formula & space group & system & method & remark & result \\
\hline
GeSi13 & Cm & +0.8% uniaxial strain along [010] & HSE06@PBE & - & calculated smallest direct gap 1.327 eV \\
Al2PdCaGe & I4mm, no. 107 & - & DFT (PBEsol) & without LO-TO splitting & highest zone-center phonon frequency 323 cm-1 \\